First-principles data

Task: estimate the GGA-PBEsol result for Mo3ReSn4W4 [Amm2] ((100) in-plane biaxial strain of +1.5%).
Answer: calculated electronic band gap 0.0 eV

Q: What does DFT-LDA give for CuNi2Zr3 [Cmmm]?
A: The calculated electronic band gap is 0.0 eV.

Task: estimate the HSE result for CsF6KSn [P312].
Answer: calculated electronic band gap 7.8 eV

Q: What does GW (G₀W₀@HSE06) give for N9Sb [R-3] (at 1 gigapascals)?
A: The calculated electronic band gap is 5.0 eV.

Measurements on unstrained Sr2Ta2O7 (Cmcm) find a band gap of 4.5 eV.
Q: What does HSE give for strontium pyrotantalate [Cmc21] ((001) in-plane biaxial strain of +1%)?
A: The calculated electronic band gap is 4.3 eV.

Q: What does r²SCAN give for BaAl4 [I4/mmm] (-1.5% biaxial strain in the (001) plane)?
A: The calculated electronic band gap is 0.0 eV.

Q: What does rev-vdW-DF2 give for Sn2H2Cl4 [P21/c]?
A: The calculated electronic band gap is 3.3 eV.

Task: estimate the r2SCAN+rVV10 result for Cl2CrF4La [I4/mmm] ((001) in-plane biaxial strain of -1%).
Answer: calculated electronic band gap 2.6 eV

Task: estimate the LDA (VWN) result for Na2SnSeTe [P21/m].
Answer: calculated electronic band gap 0.8 eV

Q: What does HSE give for Li2Y2SiS6 [Cc]?
A: The calculated electronic band gap is 3.4 eV.

Task: estimate the HSEsol result for C4H8N10O8 [P-1] (at 6 gigapascals).
Answer: calculated electronic band gap 3.5 eV

Q: What does vdW-DF2 give for Co2CuIn2 [I4/mmm] (ε_[100] = -1.2%, uniaxial)?
A: The calculated electronic band gap is 0.0 eV.

Q: What does r2SCAN+D3(BJ)-ATM give for Nb11Ta [Cmmm] (at 9 gigapascals)?
A: The calculated electronic band gap is 0.0 eV.

Task: estimate the HSE result for LaPtSn [F-43m].
Answer: calculated electronic band gap 0.0 eV

Q: What does GGA-PBEsol give for Mg3TeSe2 [Immm]?
A: The calculated electronic band gap is 0.8 eV.

Task: estimate the N12-SX result for AgGaS4Zn2 [Fmm2].
Answer: calculated electronic band gap 2.8 eV

Q: What does HSE give for As3Ga4InSb2 [Imm2]?
A: The calculated electronic band gap is 0.5 eV.

Q: What does rev-vdW-DF2 give for HI3 [P21/m] (at 3 gigapascals)?
A: The calculated electronic band gap is 0.0 eV.

Task: estimate the r²SCAN result for AgAuNiSb [P3m1].
Answer: calculated electronic band gap 0.0 eV

As measured, Fe3Al (Fm-3m) has a band gap of 0 eV (metallic, no gap).
Q: What does HSEsol give for D03 triiron aluminide?
A: The calculated electronic band gap is 0.0 eV.

Task: estimate the MS2 result for GaPt6Sn [Fm-3m].
Answer: calculated electronic band gap 0.0 eV

Q: What does TM give for InPtSi [Pnma]?
A: The calculated electronic band gap is 0.0 eV.

Task: estimate the r2SCAN0 result for Cu2HgIn2Se5 [Cm].
Answer: calculated electronic band gap 1.2 eV

Q: What does HISS give for C13H16Ru [P212121]?
A: The calculated electronic band gap is 4.5 eV.

Task: estimate the r2SCAN+D3(BJ) result for C10H12N4O5Se [P1].
Answer: calculated electronic band gap 3.3 eV

Task: estimate the SCAN0 result for C14H12N2S4 [P-1].
Answer: calculated electronic band gap 2.5 eV

Task: estimate the vdW-DF-C09 result for MoGa [Pnma].
Answer: calculated electronic band gap 0.0 eV

Q: What does HSE give for Ba3Pd4SrTe4 [C2] (+1.5% (010) biaxial strain, out-of-plane dimension fixed)?
A: The calculated electronic band gap is 0.8 eV.

Q: What does GGA-PBEsol give for AsNiTa2 [P21/m] ((100) in-plane biaxial strain of +1%)?
A: The calculated electronic band gap is 0.0 eV.

Q: What does HSE give for BiGe2SbTe5 [P1]?
A: The calculated electronic band gap is 0.3 eV.

Task: estimate the WC result for Hf4InC2As [P-6m2].
Answer: calculated electronic band gap 0.0 eV

When unstrained ZrRuSi (Fe2P type, P-62m) is measured, the band gap is 0 eV (a metal, no gap).
Q: What does BEEF-vdW give for ZrRuSi [Pnma] (on the lattice of TiRuSi)?
A: The calculated electronic band gap is 0.0 eV.